[r2SCAN+D3(BJ)] C10H6Cl2N2S2 (space group P-1), at 3 GPa (remark: without LO-TO splitting): highest-frequency Γ mode without LO–TO splitting = 3260 cm^-1